{"compound": "tetragonal MgLaSn", "space_group": "#139", "system": "(100) slab, 6.8 Å slab", "method": "SOGGA", "E_vac − EF [eV]": 3.3}
{"compound": "tetragonal ScRh2Si", "space_group": "#139", "system": "(100) slab, 6.2 Å slab", "method": "GGA-PBEsol", "E_vac − EF [eV]": 4.1}
{"compound": "Sr3NiAu", "space_group": "C2/m", "system": "(010) surface, 8.2 Å film", "method": "HSE", "E_vac − EF [eV]": 2.5}
{"compound": "monoclinic Y2Fe2CSn2", "space_group": "#12", "system": "(010) slab, 6.1 Å slab", "method": "GGA-PBEsol", "E_vac − EF [eV]": 4.1}
{"compound": "tetragonal LaAgCuGe2", "space_group": "#119", "system": "(100) slab, 8.5 Å slab", "method": "GGA-PBEsol", "E_vac − EF [eV]": 3.7}
{"compound": "tetragonal Cr4Ru", "space_group": "#87", "system": "(100) slab, 6.4 Å slab", "method": "GGA-PBEsol", "E_vac − EF [eV]": 4.4}
{"compound": "tetragonal PdZnIn4", "space_group": "#123", "system": "(101) slab, 7.4 Å slab", "method": "r²SCAN", "E_vac − EF [eV]": 4.1}
{"compound": "HfTaS2Se2", "space_group": "C2/m", "system": "sheet, 2 layers", "method": "DFT-LDA", "E_vac − EF [eV]": 5.3}
{"compound": "Ti5Se4", "space_group": "I4/m", "system": "(110) surface, 13.6 Å film", "method": "HSE", "E_vac − EF [eV]": 3.6}
{"compound": "monoclinic CuGe2As3", "space_group": "#9", "system": "(010) slab, 11.9 Å slab", "method": "GGA-PBEsol", "E_vac − EF [eV]": 4.6}
{"compound": "tetragonal Ca5PdAu4", "space_group": "#123", "system": "(110) slab, 5.0 Å slab", "method": "GGA-PBEsol", "E_vac − EF [eV]": 2.7}
{"compound": "orthorhombic Ta11W", "space_group": "#65", "system": "(010) slab, 6.9 Å slab", "method": "r2SCAN+SOC", "E_vac − EF [eV]": 4.8}
{"compound": "cubic Ti6Ga2O", "space_group": "#225", "system": "(111) slab, 13.9 Å slab", "method": "r²SCAN", "E_vac − EF [eV]": 4.3}
{"compound": "MAX-phase Hf2AlC", "system": "(11-20) slab, 8.1 Å slab", "method": "DFT-LDA", "E_vac − EF [eV]": 3.0}
{"compound": "Mg3Y2Au4", "system": "slab cut parallel to the (10-10) plane, film thickness ~8 Å, plane indexed on the ordered lattice", "method": "HSE12", "E_vac − EF [eV]": 3.2}
{"compound": "Zr3Rh2PdAl3", "space_group": "P-62m", "system": "(10-10) surface, 6.2 Å film", "method": "r2SCAN+SOC", "E_vac − EF [eV]": 3.7}
{"compound": "hexagonal Hf3Ir2CuAl3", "space_group": "#189", "system": "(10-10) slab, 18.6 Å slab", "method": "HSE", "E_vac − EF [eV]": 4.1}
{"compound": "orthorhombic Ti3Ru", "space_group": "#71", "system": "(010) slab, 8.9 Å slab", "method": "HSE", "E_vac − EF [eV]": 4.7}
{"compound": "germanium phosphide", "system": "neutral P-on-Ge antisite defect in a sheet, 48-atom supercell", "method": "MS0", "E_vac − EF [eV]": 4.1}
{"compound": "AgAuS2", "space_group": "C2/m", "system": "(010) surface, 7.2 Å film", "method": "GGA-PBEsol", "E_vac − EF [eV]": 4.3}
{"compound": "tetragonal Ir4Co5", "space_group": "#139", "system": "(100) slab, 7.7 Å slab", "method": "GGA-PBEsol", "E_vac − EF [eV]": 4.7}
{"compound": "Pd4AuIn", "space_group": "C2/m", "system": "(010) surface, 3.9 Å film", "method": "r2SCAN+SOC", "E_vac − EF [eV]": 4.9}
{"compound": "MgYAu4Zn2", "system": "slab cut parallel to the (11-20) plane, ≈9 Å thick, Au → Cd substitution at the outermost Au sites", "method": "GGA-PBEsol", "E_vac − EF [eV]": 4.1}
{"compound": "D1a MoNi4", "system": "(101) slab, 8.9 Å slab", "method": "HSE", "E_vac − EF [eV]": 4.7}